With PBEsol, we obtain for Be substituting for Co in L12 TaCo₃ (Be doping level: 8.33%) a mean density of states in a window of roughly ±0.4 eV centred on EF of 0.958 states/eV per atom.

With SCAN+rVV10, we obtain for the (010) surface of Y2PdAuAl4 (Amm2) (6.5 Å film) (remark: doubtful: it includes the strain energy of another functional's geometry) a γ_surf of 1.75 J/m².

Calculations on Rb substituting for Ba (site 2 of 2) in rhombohedral Ba₃W₂O₉ (R-3m, #166) (substituted fraction x = 1/6) with r²SCAN yield a total magnetic moment per cell of 1 μ_B and a largest on-site spin moment of 0.174 μ_B.

Calculations on Zr substituting for Ti (12-fold site) in hexagonal Ti₆Ga₂P (P-62m, #189) (substituted fraction x = 1/18) with HSE06 yield a substitution energy of 0.53 eV.